DFT results

the reaction SiH3CH3* → CH3* + SiH3* on Si-terminated tetragonal MoSi2(112) precovered with 8.1 Cl per nm², 1.24 nm² cell by rev-vdW-DF2 (remark: this method missed its lab check on clean surfaces' barriers; the layer has a lower arrangement that the search missed; the surface itself rearranges; the layer rearranges into a higher form than its reference, and a lower one may exist; may include a further rebuilding of the surface) -> transition-state energy referenced to the vapour-phase reactant 2.23 eV, E$_{TS}$(covered) − E$_{TS}$(clean), both relative to the gas phase 1.30 eV
the aqueous cleavage of the Ge-Ge bond of Ge(GeH3)3-GeH3 (a cluster model of germanium) by F⁻ with NH4⁺, 3 further explicit waters, etchant at 1 mol/L, its parts already together, direct path with no adduct by ωB97M-V/C-PCM//B3LYP-D4 (remark: this method missed its lab check; ωB97M-V's barriers for Ge and SiGe are far above those from measured etch rates) -> free energy of activation ΔG$_{act}$ (25 °C, max. rise from reactants or any prior minimum) 176.1 kJ/mol, common logarithm of the transition-state theory (TST) rate per bond per second with 1 molar pre-associated etchant at 25 °C -18.1
an O vacancy holding one H in amorphous In-Ge oxide (In:Ge = 5:1), charge -1, with H bonded to In at 1.81 Å, In at 2.10 Å, In at 2.43 Å, and 2.60 Å from the nearest O by r²SCAN (remark: a learned potential made the glass; this method's wavenumbers just missed their lab check) -> highest harmonic vibrational frequency of H 1524 1/cm, net Bader charge of H -0.48 e
single Co adatom at a close-packed step of Ir(100) by GGA-PBEsol -> relative energy of the lower-edge step site (terrace = 0) -0.306 eV
reaction EtCpH* → (EtCp)* + H* on Ni/Si-terminated NiSi(111) precovered with 1.9 (EtCp) per nm², 1.54 nm² cell, EtCpH: 1-ethylcyclopentadiene by harmonic transition-state theory on r2SCAN+rVV10//rev-vdW-DF2 (remark: the same calculation in rev-vdW-DF2 missed its lab check on clean surfaces' barriers) -> log₁₀ of the forward rate constant k$_f$ (s⁻¹) at 200 °C 8.0, log₁₀ of the forward rate constant k$_f$ (s⁻¹) at 300 °C 9.1, log₁₀ of the forward rate constant k$_f$ (s⁻¹) at 400 °C 9.8, log10 k$_b$ (s⁻¹ per site, unit coverages) at 300 °C 2.0
wurtzite gallium mononitride (P6$_3$mc, #186), substitutional boron impurity at the gallium site adjacent to a substitutional beryllium impurity at the gallium site (B$_{\mathrm{Ga}}$–Be$_{\mathrm{Ga}}$), charge 0, spin 1/2, about Cs symmetry, nucleus: Ga with 4 N at 1.94 to 2.00 Å, 2.81 Å from the atom with the most spin by HSE (remark: the isotropic part lacks core polarization) -> ⁶⁹Ga principal hyperfine coupling constant (smallest in magnitude) -4.25 MHz, ⁶⁹Ga A-tensor eigenvalue of intermediate magnitude -5.32 MHz, ⁶⁹Ga principal hyperfine coupling constant (largest in magnitude) -5.73 MHz
non-crystalline In–Ga–Zn oxide with [In]:[Ga]:[Zn] = 3:1:2, In atom (bonded to 5 O; to 6 O without the defect; 2.46 Å from the defect) at an O vacancy (charge +2; the missing O was bonded to 4 In; nearest metals In at 2.3 Å, In at 2.4 Å, In at 2.5 Å, In at 2.6 Å and Ga at 3.5 Å) by r²SCAN (remark: not checked against measurements; a learned potential made the glass; without the cell's charged background, about 0.2 eV higher per unit of positive charge; with the core hole its sign may differ) -> initial-state In 1s core-level binding energy shift relative to the In average in the defect-free film 0.47 eV, initial-state contribution to the In 1s binding energy shift, referenced to the same atom with no defect present 0.41 eV
GaN (hexagonal, P63mc) with 2.78% Mn occupancy on the Ga site (1.2×10²¹ cm⁻³), neutral dopants in a periodic supercell, lattice constants fixed at the undoped r2SCAN values, 3m site symmetry, without SOC by HSE06 on r2SCAN geometries (remark: not checked against measurements) -> CB velocity ratio (doped/undoped, corrected for zone folding, at the E$_F$ expected for 1 e⁻ per dopant) 0.97, conduction-band unfolding weight at the nominal Fermi energy for one electron per impurity 95 %, projection of the conduction band onto Mn atoms at the Fermi energy for one electron per dopant atom 3.0 %, replaced-atom character of the undoped conduction band at the energy corresponding to a filling of one electron per dopant 1.0 %